{"formula": "MgCoCr₄O₈", "sg": "I-4m2", "xc": "r²SCAN+U", "bulk modulus B_0 [GPa]": 192}